First-principles data

| compound | space group | case | theory | remark | result |
|---|---|---|---|---|---|
| rhombohedral Cu2NiAu3Ag3In6 | R3, #146 | - | GAM | doubtful | density of states within about 0.4 eV of the Fermi level 0.334 states/eV per atom |
| rhombohedral TaNb4Ti2C7 | R-3m, #166 | point defect N(C) (next to 6 Ti), N doping level: 4.76% | PBEsol | - | density of states within about 0.4 eV of the Fermi level 0.325 states/eV per atom |
| HfPt9Zn2 | P4/mmm | neutral B interstitial, 24-atom cell | PBEsol | - | density of states within about 0.4 eV of the Fermi level 0.515 states/eV per atom |
| tetragonal ordered CaIn0.5Ga0.5N | P4mm, #99 | - | HISS | - | density of states within about 0.4 eV of the Fermi level 0.078 states/eV per atom |
| orthorhombic Ca2NbNi3As4 | C222, #21 | point defect La(Ca), on 1 of 6 sublattice sites | r2SCAN+SOC | - | density of states within about 0.4 eV of the Fermi level 0.476 states/eV per atom |
| tetragonal Cu9SbAs2S12 | I-42m, #121 | - | r2SCAN | - | density of states within about 0.4 eV of the Fermi level 0.205 states/eV per atom |
| L10 VIr | P4/mmm | - | SG4 | - | density of states within about 0.4 eV of the Fermi level 1.061 states/eV per atom |
| SrMgGaGe2 | I-4m2 | neutral Mg-on-Ga antisite, 25-atom cell | r2SCAN | - | density of states within about 0.4 eV of the Fermi level 0.340 states/eV per atom |
| tetragonal Ti3IrO | I4/mcm, #140 | point defect Fe(Ir), on 1 of 8 sublattice sites | r2SCAN+rVV10 | - | density of states within about 0.4 eV of the Fermi level 0.676 states/eV per atom |
| cubic Pd7Cu | Fm-3m, #225 | point defect Co(Cu), on 1 of 4 sublattice sites | r2SCAN | doubtful | density of states within about 0.4 eV of the Fermi level 1.101 states/eV per atom; net spin moment of the cell 12.96 μB |
| tetragonal La2RuIrP2O2 | P-4m2, #115 | neutral point defect V(Ir), 32-atom simulation cell | r2SCAN+rVV10 | - | density of states within about 0.4 eV of the Fermi level 0.160 states/eV per atom |
| cubic ZrCoNiIn | F-43m, #216 | - | r2SCAN+rVV10 | - | density of states within about 0.4 eV of the Fermi level 0.286 states/eV per atom; spin polarisation near the Fermi level 39.58 %; largest spin moment on one atom 1.597 μB |
| tetragonal Y4Rh | I-42d, #122 | - | r2SCAN | doubtful | density of states within about 0.4 eV of the Fermi level 0.944 states/eV per atom; spin polarisation near the Fermi level 7.79 %; largest spin moment on one atom 0.080 μB |
| SnGe | P-4m2 | Sb substituting for Sn (site 1 of 2), 1 in 16 | r2SCAN | - | density of states within about 0.4 eV of the Fermi level 0.145 states/eV per atom |
| rhombohedral Ca4Zr3TaN8 | R-3m, #166 | point defect Hf(Zr), on 1 of 6 sublattice sites | PBEsol | - | density of states within about 0.4 eV of the Fermi level 0.126 states/eV per atom |
| Mg14AgIn | P4/mmm | neutral Mg vacancy (site 3 of 5), 32-atom cell | r2SCAN | - | density of states within about 0.4 eV of the Fermi level 0.408 states/eV per atom |